At the DD-PBE0 on HSE06 geometries level, a nearest-neighbor Zn_Al–H_i pair in α-Al2O3 (R-3c) (charge +1, spin 1/2, about C1 symmetry, nucleus: Al with 6 O at 1.83 to 2.11 Å, 1.98 Å from the atom with the most spin) shows a quadrupole coupling constant CQ(²⁷Al) of 6.04 MHz and a ∫(ρ↑ − ρ↓) dV over the atom's Voronoi cell of -0.006 electrons.
At the DD-PBE0 on HSE06 geometries level, Ru on Al's site in wurtzite AlN (P63mc) (charge 0, spin 1/2, about C1 symmetry, nucleus: Al with 4 N at 1.86 to 1.89 Å, 3.21 Å from the atom with the most spin) shows a quadrupole coupling constant CQ(²⁷Al) of -2.11 MHz and a ∫(ρ↑ − ρ↓) dV over the atom's Voronoi cell of 0.015 electrons.
According to HSE06, a nearest-neighbor Al_Zr–Al_Zr pair in ordered Hf0.5Zr0.5O2 (Pc) (polar orthorhombic phase, Hf and Zr in alternate (001) planes, charge -1, spin 1/2, about C1 symmetry, nucleus: Al with 5 O at 1.86 to 2.20 Å, part of the defect, 2.74 Å from the atom with the most spin) (remark: this charge is never the stable one) has a quadrupole coupling constant CQ(²⁷Al) of 6.81 MHz, a quadrupolar asymmetry parameter ηQ of 0.33, a ∫(ρ↑ − ρ↓) dV over the atom's Voronoi cell of -0.002 electrons, a local s-channel spin population (PAW-sphere projection) of -0.001 electrons and a spin-up minus spin-down p occupation in the atom's PAW sphere of -0.001 electrons.